Computed values

| Crystal | Case | Theory | Remark | Result |
|---|---|---|---|---|
| amorphous Al₂O₃ with 7.2 OH/nm² | reaction [C2H5S]* + MoCl5 → Cl* + [C2H5S]MoCl4 at a full inhibitor layer of ethanethiol (bound by EtSH + OH* → C2H5S* + H2O; 4.5 per nm²), less one molecule per cell,, simulation cell cross-section 1.11 nm² | optB88-vdW//r2SCAN+rVV10 | not checked against measurements; from a constrained structure, not a true saddle; one patch of a glass that a learned potential made; the slab has a lower form | transition-state level, with the zero of energy at the separated reactants -0.71 eV; reaction barrier from the adsorbed state 0.84 eV |
| bare Ru(0001) slab | reaction [C4H7O]* + Hf(NMe2)4 → NMe2* + [C4H7O]Hf(NMe2)3* (Hf(NMe2)4 = tetrakis(dimethylamido)hafnium) at a full inhibitor layer of butanal (bound by butanal → C4H7O* + ½ H2; 3.8 per nm²), less one molecule per cell,, simulation cell cross-section 1.57 nm² | r2SCAN+rVV10 | not checked against measurements; from a constrained structure, not a true saddle | transition-state level, with the zero of energy at the separated reactants -0.53 eV; reaction barrier from the adsorbed state 0.63 eV |
| amorphous SiO2 with 4.1 OH per nm² | reaction O-H* + HfCp2Me2 → O-Hf(C5H5)2Me* + CH4 (HfCp2Me2 = bis(cyclopentadienyl)dimethylhafnium) at a full inhibitor layer of acetic acid (bound by AcOH + OH* → C2H3O2* + H2O; 3.4 per nm²), less one molecule per cell,, 1.45 nm² cell | rev-vdW-DF2//r2SCAN+rVV10 | not checked against measurements; one patch of a glass that a learned potential made; the slab has a lower form | transition-state level, with the zero of energy at the separated reactants -0.02 eV; reaction barrier from the adsorbed state 0.68 eV; transition-state destabilization by the inhibitor (positive if raised), inhibited minus uninhibited surface at their respective best sites 0.70 eV; energy change of reaction from isolated reactants to adsorbed products -1.89 eV; net reaction energy with reactants and products at infinite separation -2.20 eV |
| bare Cu(111) slab | reaction Zr(NMe2)4 → C8H23N4Zr* + H* (by C-H scission; Zr(NMe2)4 = tetrakis(dimethylamido)zirconium) at a full inhibitor layer of butanethiol (bound by BuSH → C4H9S* + ½ H2; 6.1 per nm²), simulation cell cross-section 1.48 nm² | r2SCAN+rVV10 | not checked against measurements; a surface atom is drawn up, over an unknown barrier; from a constrained structure, not a true saddle | transition-state level, with the zero of energy at the separated reactants 2.89 eV; reaction barrier from the adsorbed state 3.35 eV; transition-state destabilization by the inhibitor (positive if raised), inhibited minus uninhibited surface at their respective best sites 4.10 eV |
| a-Si₃N₄ with 4.3 NH₂/nm² and 4.3 NH/nm² | reaction [C2H2N3]* + HfCl4 → Cl* + [C2H2N3]HfCl3 at a full inhibitor layer of 1,2,4-triazole (bound by triazole + NH2* → C2H2N3* + NH3; 3.4 per nm²), less one molecule per cell,, simulation cell cross-section 1.16 nm² | rev-vdW-DF2//r2SCAN+rVV10 | not checked against measurements; from a constrained structure, not a true saddle; its edge-sharing tetrahedra may be unusually reactive; one patch of a glass that a learned potential made; the slab has a lower form | transition-state level, with the zero of energy at the separated reactants 0.41 eV; reaction barrier from the adsorbed state 2.20 eV |
| clean TiN(100) | reaction Mo(MeCp)(CO)2(NO) → Mo(MeCp)(CO)2(NO)* (between the inhibitors; Mo(MeCp)(CO)2(NO) = dicarbonyl(methylcyclopentadienyl)(nitrosyl)molybdenum) at a full inhibitor layer of acetylacetone (enol) (bound by Hacac → C5H7O2* + ½ H2; 3.4 per nm²), less one molecule per cell,, simulation cell cross-section 1.78 nm² | rev-vdW-DF2//r2SCAN+rVV10 | not checked against measurements; the top may be a constrained point on the way into the layer | transition-state level, with the zero of energy at the separated reactants 0.30 eV; reaction barrier from the adsorbed state 0.75 eV |
| bare Mo(110) slab | reaction Ru(EtCp)2 → C14H17Ru* + H* (by C-H scission; Ru(EtCp)2 = bis(ethylcyclopentadienyl)ruthenium) at a full inhibitor layer of butanal (bound by butanal → C4H7O* + ½ H2; 5.9 per nm²), simulation cell cross-section 1.54 nm² | r2SCAN+rVV10 | not checked against measurements; a higher saddle may lie on the way; the inhibitors move aside, over an unknown barrier | transition-state level, with the zero of energy at the separated reactants 2.31 eV; reaction barrier from the adsorbed state 2.92 eV; transition-state destabilization by the inhibitor (positive if raised), inhibited minus uninhibited surface at their respective best sites 5.40 eV |
| bare W(110) slab | reaction [C4H7O]* + Ru(tmm)(CO)3 → [C4H7O]Ru(tmm)(CO)2* + CO (Ru(tmm)(CO)3 = tricarbonyl(trimethylenemethane)ruthenium) at a full inhibitor layer of butanal (bound by butanal → C4H7O* + ½ H2; 4.0 per nm²), less one molecule per cell,, simulation cell cross-section 1.48 nm² | optB88-vdW//r2SCAN+rVV10 | not checked against measurements; from a constrained structure, not a true saddle | transition-state level, with the zero of energy at the separated reactants -0.10 eV; reaction barrier from the adsorbed state 0.91 eV |